DFT results

When an F atom (in F2N; bonded to N; one of 2 alike) of reacted NF3 (split into CH3F2N (with CH3 from the slab, with no bond to the surface) and F (on Si)) on (101) surface of α-cristobalite SiO2 with Si-CH3 groups at a coverage of 4.9 nm⁻² (surface concentration Γ = 0.61 nm⁻²) is calculated with PBEsol ΔSCF on r2SCAN+rVV10 geometries (remark: its lab check passed, but had no case like this; other products may be lower), the F 1s XPS binding energy referred to the vacuum level of the surface before adsorption and calibrated to a single measured peak is 691.97 eV.
When an F atom (bonded to Si of the surface; accepting an H bond from O; one of 2 alike) of reacted XeF2 (split into Xe (with no bond to the surface) and 2 × F (on Si)) on Si(100)-(2×1):H,OH with one of each on every dimer and all OH along the same edge of the row (surface concentration Γ = 0.85 nm⁻²) is calculated with HSE06 ΔSCF on r2SCAN+rVV10 geometries (remark: its lab check passed, but had no case like this; other products may be lower), the F 1s XPS binding energy referred to the vacuum level of the surface before adsorption and calibrated to a single measured peak is 689.94 eV.
We ran r2SCAN ΔSCF on r2SCAN+rVV10 geometries on an F atom (bonded to C; one of 6 alike) of intact adsorbed hexafluoroacetylacetone (enol) on Ru(0001)-(2×2) with 0.25 ML of O in hcp sites (surface concentration Γ = 0.99 nm⁻²) (remark: its lab check passed, but had no case like this) and found that its F 1s XPS peak position on a Fermi-referenced binding-energy scale calibrated with one measured line is 687.23 eV.
We ran PBEsol ΔSCF on r2SCAN+rVV10 geometries on an F atom (in F4Mo; bonded to Mo, and to Al of the surface) of reacted MoF6 (split into F4Mo (on Al and O) and 2 × F (on Al)) on pristine α-Al2O3(0001) (surface concentration Γ = 0.73 nm⁻²) (remark: its lab check passed, but had no case like this; other products may be lower) and found that its F 1s XPS binding energy referred to the vacuum level of the surface before adsorption and calibrated to a single measured peak is 691.04 eV.
When an F atom (bonded to Hf; one of 2 alike) of intact adsorbed HfF4 on Mo(110), with half a layer of O in threefold hollows (2×1) (coverage 0.89 per nm²) is calculated with r2SCAN ΔSCF on r2SCAN+rVV10 geometries (remark: its lab check passed, but had no case like this), the F 1s XPS peak position on a Fermi-referenced binding-energy scale calibrated with one measured line is 684.91 eV.
We ran HSE06 ΔSCF on r2SCAN+rVV10 geometries on an F atom (bonded to W; accepting an H bond from O; one of 4 alike) of intact adsorbed WF6 on amorphous HfO2 with 6.7 OH per nm² (coverage 0.84 per nm²) (remark: its lab check passed, but had no case like this; one small patch, and a learned potential made the glass; partly dissociated, with a bond stretched by over 18%; a bond of the surface opens) and found that its F 1s XPS binding energy referred to the vacuum level of the surface before adsorption and calibrated to a single measured peak is 689.67 eV.